Q: What does HSE06 give for a Cr_Ga center in α-gallium(III) nitride (charge 0, spin 3/2, about C1 symmetry, nucleus: Ga with 4 N at 1.94 to 1.96 Å, 3.16 Å from the atom with the most spin) (remark: the isotropic part lacks core polarization)?
A: The isotropic ⁶⁹Ga hyperfine coupling a is 17.5 MHz and the axial ⁶⁹Ga hyperfine coupling b (A∥ = a + 2b) is 1.06 MHz.

Task: estimate the DD-PBE0 on HSE06 geometries result for a Cr_Ga center in beta-gallium(III) oxide in C2/m (charge +1, spin 1, on the Ga site with 6 O at a mean 2.00 Å, about Cs symmetry, nucleus: Ga with 4 O at 1.83 to 1.86 Å, 3.33 Å from the atom with the most spin, mean of 2 alike) (remark: the isotropic part lacks core polarization).
Answer: isotropic ⁶⁹Ga hyperfine coupling a 17.2 MHz and axial ⁶⁹Ga hyperfine coupling b (A∥ = a + 2b) 1.27 MHz